First-principles data

Fe3Te3O9(TeO3) in P21/c was studied in HSE, where its calculated E_gap equals 1.96 eV.
rubidium thallium iridium bromide (RbTl₂IrBr₆) in Pmmn was studied in r2SCAN+rVV10, where its calculated smallest same-k valence-to-conduction gap with SOC equals 1.63 eV.
the La-Ag-Sn compound La₂AgSn in P2₁/m was studied in r²SCAN, where its elastic constant C11 equals 91.9 GPa, its elastic constant C12 equals 35.5 GPa, its elastic constant C13 equals 37.0 GPa, its elastic constant C22 equals 87.6 GPa, its elastic constant C23 equals 41.6 GPa and its elastic constant C33 equals 71.3 GPa.
Within r²SCAN, KMn(CN)₃ in P2₁/c is found to have an effective density of states in the valence band at 300 K of 3.3e+19 per cm³, an E(VB) − E(VB−1) in the spin channel of the valence-band maximum of 0.09 eV and a ΔE to VB top of opposite spin of 0.79 eV.